[r2SCAN+rVV10] unsupported (111) nanosheet comprising 8 cationic layers of m-HfO2 (P21/c), bare surfaces (remark: not checked against measurements): tensile (+) or compressive (−) surface stress along the cell's 7.26 Å axis = 4.87 N/m, surface stress τ transverse to the 7.26 Å unit-cell edge (τ > 0 tensile) = 2.15 N/m, surface shear stress magnitude along the 7.26 Å cell vector = 1.43 N/m